Computed values

When Sr4SeS3 (#221) is calculated with DFT-PBE, the formation enthalpy is -2.12 eV atom⁻¹.
When a neutral Ge-on-Si antisite (next to 4 C) in Si2CGe (R3m) (32-atom cell) is calculated with DFT-PBEsol, the avg. 1NN radial relaxation around the defect (+ outward, − inward) is 0.075 Å and the maximum change in position of a host atom is 0.081 Å.
When Sb on the Nb site in NbO (#221) (substituted fraction x = 1/12) is calculated with PET-OMAD-S (machine-learned potential), the substitution energy E_sub is 3.80 eV.
When O on the F site in perovskite CdCsF3 (8.33% O doping) is calculated with HSEsol (remark: doubtful), the calculated largest spacing between adjacent energy levels near the Fermi level is 2.324 eV.